Calculated properties

Task: estimate the binary-encounter-Bethe (BEB) theory on G0W0 levels//ωB97X-D3(BJ) result for gaseous CoCl2(C2H4) (name: dichloro(ethylene)cobalt) (remark: not checked against measurements).
Answer: electron-impact TICS at 12 eV 0.388 Å², electron-impact TICS at 15 eV 2.14 Å², electron-impact TICS at 20 eV 5.24 Å², electron-impact TICS at 30 eV 9.81 Å², electron-impact TICS at 50 eV 13.8 Å² and electron-impact TICS at 70 eV 14.8 Å²

Task: estimate the binary-encounter-Bethe (BEB) theory on G0W0 levels//ωB97X-D3(BJ) result for gaseous YCl3(NHMe2) (name: trichloro(dimethylamine)yttrium) (remark: not checked against measurements).
Answer: electron-impact TICS at 12 eV 0.518 Å², electron-impact TICS at 15 eV 3.76 Å², electron-impact TICS at 20 eV 9.11 Å², electron-impact TICS at 30 eV 16.3 Å², electron-impact TICS at 50 eV 22.1 Å² and electron-impact TICS at 70 eV 23.1 Å²

Q: What does binary-encounter-Bethe (BEB) theory on G0W0 levels//ωB97X-D3(BJ) give for gaseous AlCl2(hfac) (name: dichloro(hexafluoroacetylacetonato)aluminium) (remark: not checked against measurements)?
A: The electron-impact TICS at 12 eV is 0.0927 Å², the electron-impact TICS at 15 eV is 1.77 Å², the electron-impact TICS at 20 eV is 5.91 Å², the electron-impact TICS at 30 eV is 13.9 Å², the electron-impact TICS at 50 eV is 22.0 Å² and the electron-impact TICS at 70 eV is 24.9 Å².

Task: estimate the binary-encounter-Bethe (BEB) theory on G0W0 levels//ωB97X-D3(BJ) result for gaseous AuCl(CO) (name: carbonylchlorogold) (remark: not checked against measurements).
Answer: electron-impact TICS at 12 eV 0.457 Å², electron-impact TICS at 15 eV 1.97 Å², electron-impact TICS at 20 eV 4.56 Å², electron-impact TICS at 30 eV 8.38 Å², electron-impact TICS at 50 eV 11.5 Å² and electron-impact TICS at 70 eV 12.3 Å²